Simulation summary

La6Mg23Se (lanthanum magnesium selenide) in Fm-3m
functional: r2SCAN
unscreened plasma energy of free electrons: 1.94 eV
lowest plasmon: 10.80 eV
plasmonic quality −ε1/ε2 at 633 nm: 0.75
sunlight absorbed by an opaque piece: 33 %
daylight through a 10 nm film: 27 %
mean interband ε2 from 800 to 2500 nm: 52